| crystal | space group | system | functional | remark | result | experimental value |
|---|---|---|---|---|---|---|
| TiNbMoGe | P4mm, No. 99 | - | PET-OMat-S (machine-learned potential) | - | heat of formation -0.33 eV atom⁻¹ | - |
| CdGa$_2$O$_4$ | P-42m, No. 111 | -1.2% (001) biaxial strain | r2SCAN+D4 | - | elastic strain energy 1.974 meV atom⁻¹; avg. in-plane stress (+ = tension) -1.925 GPa | - |
| Zn2RhCu | P4mm | - | r²SCAN | - | heat of formation -0.17 eV atom⁻¹ | - |
| IrAl$_5$ | Pmmm, No. 47 | +0.8% (010) biaxial strain | r²SCAN | - | largest Ir–ligand distance in the first coordination shell 2.884 Å; lattice strain perpendicular to the (010) planes -0.720 % | - |
| Y$_2$ScPt$_6$Pd$_3$ | C2/m, No. 12 | +1.5% (010) biaxial strain | PET-MAD-S 1.6 (machine-learned potential) | - | average volume per atom 17.1 A^3/atom | - |
| AgCdCl$_3$ | C2/m, No. 12 | - | PBEsol | - | average volume per atom 24.0 A^3/atom | - |
| SrAuSi | Pmma | - | HSE06 | - | calculated E$_g$ 0.00 eV | - |
| CoNi$_3$ | C2/m, No. 12 | - | HSE06 | doubtful: the cell isn't fully relaxed | density of electronic states g(E) within roughly 0.4 eV on either side of the Fermi level 0.336 states/eV per atom; DOS spin polarization near E$_F$ -38.81 %; largest on-site spin moment 2.215 Bohr magnetons | CoNi3 (Fm-3m): ordered moment 1.9 μB (for Co, neutron diffraction) |
| LaCuPdIn | R3m | - | r²SCAN | - | ab-plane ρ × λ 9.902 10⁻¹⁶ Ω m²; c-axis resistivity scaling figure of merit (ρ$_{0λ}$) 21.19 10⁻¹⁶ Ω m² | - |
| Ta4Nb2Mo | Cmmm | - | HSE06 | - | polycrystalline shear wave velocity 2.053 km/s; θ$_D$^el 263.0 K | - |
| BaRh2Zn3 | P6/mmm | - | SevenNet-0 (machine-learned potential) | doubtful: it relaxed to a cell whose proportions differ from the given one's by over 8% | C$_{44}$ 38.78 GPa; Hill-averaged Poisson ratio 0.366; longitudinal acoustic velocity (polycrystalline average) 4.020 km/s; polycrystalline shear wave velocity 1.847 km/s; θ$_D$^el 229.7 K | - |
| Cd$_3$PBrI$_2$ | Pm, No. 6 | uniaxial strain ∥ [010]: +0.75% | r²SCAN | without LO-TO splitting | highest Γ-point phonon frequency 342 cm^-1 | - |
| Ga$_6$N$_5$As | P31m, No. 157 | - | HSE06 | - | conduction-band effective mass 0.17 m0 | - |
| Bi$_2$SSe$_2$ | R-3m, No. 166 | - | M06-SX | - | calculated E$_g$ 1.04 eV | - |
| HfAg$_2$Au | I4/mmm, No. 139 | - | PBEsol | - | heat of formation -0.17 eV atom⁻¹ | - |
| CaAuLi | Imm2, No. 44 | under 4.5 GPa pressure | r²SCAN | - | density of electronic states g(E) within roughly 0.2 eV on either side of the Fermi level 0.446 states/eV per atom | - |
| BaZnCd3 | I4mm | on the lattice of BaZnIn3 | r2SCAN+SOC | - | density of electronic states g(E) within roughly 0.2 eV on either side of the Fermi level 0.670 states/eV per atom | - |
| Cs$_4$AuCl$_3$ | Pm-3m, No. 221 | - | BEEF-vdW | - | Hill-averaged Poisson ratio 0.275; longitudinal acoustic velocity (polycrystalline average) 2.197 km/s; polycrystalline shear wave velocity 1.224 km/s; θ$_D$^el 112.0 K | - |
| Zr$_6$CuGa | Pm-3, No. 200 | - | PBEsol | - | Hill-averaged Poisson ratio 0.284; longitudinal acoustic velocity (polycrystalline average) 5.072 km/s; polycrystalline shear wave velocity 2.784 km/s; θ$_D$^el 342.6 K | - |
| In$_5$N$_3$P$_2$ | R-3m, No. 166 | - | PET-OMat-S (machine-learned potential) | - | average volume per atom 16.1 A^3/atom | - |
| Zr$_3$Pd$_2$PtZn$_3$In$_3$ | Imm2, No. 44 | - | PET-OMAD-S (machine-learned potential) | - | polycrystalline shear wave velocity 1.718 km/s; θ$_D$^el 223.0 K | - |
| Hf3In | Pm-3n | - | MS-PBEl | - | average volume per atom 21.3 A^3/atom | - |
| BaCuGe$_2$ | R-3m, No. 166 | - | WC | doubtful: the average over energy may be far from the value at the Fermi level itself, and can even change the other way | density of electronic states g(E) within roughly 0.2 eV on either side of the Fermi level 0.356 states/eV per atom | - |
| InGaAl2N4 | P-42m | - | PBEsol | without LO-TO splitting | highest Γ-point phonon frequency 667 cm^-1 | - |
| Ba$_2$SrPbPt$_2$O$_6$ | Cm, No. 8 | - | MACE-MPA-0 (machine-learned potential) | - | bulk modulus B 82 GPa | - |
| Mg3CdO4 | Imm2 | - | PBEsol | - | calculated E$_g$ 1.72 eV | - |
| VSb4 | C2/c | - | HSE06 | doubtful: it relaxed to a cell whose proportions differ from the given one's by over 8% | largest on-site spin moment 2.670 Bohr magnetons | - |
| CdHfZn | I4mm | - | r²SCAN | - | calculated E$_g$ 0.00 eV | - |
| KNaOsO$_4$ | I-4, No. 82 | - | HSE06 | - | average volume per atom 20.1 A^3/atom | - |
| SrZnPt2Sn | I-4m2 | - | LDA | - | heat of formation -0.67 eV atom⁻¹ | - |
| La$_2$CuO$_2$ | I4/mmm, No. 139 | - | r²SCAN | - | c-axis resistivity scaling figure of merit (ρ$_{0λ}$) 987.6 10⁻¹⁶ Ω m² | - |
| TaV$_2$N$_3$ | P4/mmm, No. 123 | - | MACE-MPA-0 (machine-learned potential) | - | lowest Γ-point phonon frequency excluding acoustic modes (imaginary reported as negative) -106.0 cm^-1 | - |